- ZrSi2 (zirconium disilicide) (Cmcm), antimony impurity atoms dissolved, rich limits set by the pure elements or spontaneous vacancies, ignoring other compounds: RPBE on r²SCAN geometries (remark: the same calculation in r2SCAN missed its lab check) Q (V_Si mechanism, equilibrium, Zr-rich, from the most stable site) 0.70 eV, activation energy for Si-vacancy-mediated diffusion at equilibrium under Si-rich conditions, referenced to the most stable site 1.52 eV
- NbSi2 (P6222), dissolved In, rich limits set by the pure elements or spontaneous vacancies, ignoring other compounds: PBEsol on r²SCAN geometries (remark: the same calculation in r2SCAN missed its lab check) Q (V_Si mechanism, equilibrium, Nb-rich, from the most stable site) 2.48 eV, activation energy for Si-vacancy-mediated diffusion at equilibrium under Si-rich conditions, referenced to the most stable site 3.46 eV
- CoSi2 (Fm-3m), dissolved La, rich limits set by the pure elements or spontaneous vacancies, ignoring other compounds: RPBE on r²SCAN geometries (remark: the same calculation in r2SCAN missed its lab check; this route is in doubt) Q (V_Si mechanism, equilibrium, Co-rich, from the most stable site) 0.94 eV, activation energy for Si-vacancy-mediated diffusion at equilibrium under Si-rich conditions, referenced to the most stable site 1.56 eV
- RuSi (ruthenium monosilicide) (Pm-3m), platinum impurity atoms dissolved, rich limits set by the pure elements or spontaneous vacancies, ignoring other compounds: PBEsol on r²SCAN geometries (remark: the same calculation in r2SCAN missed its lab check; this route is in doubt) Q (V_Si mechanism, equilibrium, Ru-rich, from the most stable site) 3.46 eV, activation energy for Si-vacancy-mediated diffusion at equilibrium under Si-rich conditions, referenced to the most stable site 6.22 eV
- NiSi2 (nickel disilicide) (Fm-3m), palladium impurity atoms dissolved, rich limits set by the pure elements or spontaneous vacancies, ignoring other compounds: optB86b-vdW on r²SCAN geometries (remark: the same calculation in r2SCAN missed its lab check; may not be converged with the cell's size; this route is in doubt) Q (V_Si mechanism, equilibrium, Ni-rich, from the most stable site) 1.89 eV, activation energy for Si-vacancy-mediated diffusion at equilibrium under Si-rich conditions, referenced to the most stable site 2.38 eV
- RhSi (rhodium silicide) (Pnma), gallium impurity atoms dissolved, rich limits set by the pure elements or spontaneous vacancies, ignoring other compounds: RPBE on r²SCAN geometries (remark: the same calculation in r2SCAN missed its lab check) Q (V_Si mechanism, equilibrium, Rh-rich, from the most stable site) 1.97 eV, activation energy for Si-vacancy-mediated diffusion at equilibrium under Si-rich conditions, referenced to the most stable site 3.55 eV
- TiSi (titanium monosilicide) (Pnma), iridium impurity atoms dissolved, rich limits set by the pure elements or spontaneous vacancies, ignoring other compounds: r²SCAN (remark: this method missed its lab check; this route is in doubt) Q (V_Si mechanism, equilibrium, Ti-rich, from the most stable site) 3.77 eV, activation energy for Si-vacancy-mediated diffusion at equilibrium under Si-rich conditions, referenced to the most stable site 5.86 eV
- IrSi (iridium monosilicide) (Pnma), lithium impurity atoms dissolved, rich limits set by the pure elements or spontaneous vacancies, ignoring other compounds: optB86b-vdW on r²SCAN geometries (remark: the same calculation in r2SCAN missed its lab check) Q (V_Si mechanism, equilibrium, Ir-rich, from the most stable site) 3.01 eV, activation energy for Si-vacancy-mediated diffusion at equilibrium under Si-rich conditions, referenced to the most stable site 6.89 eV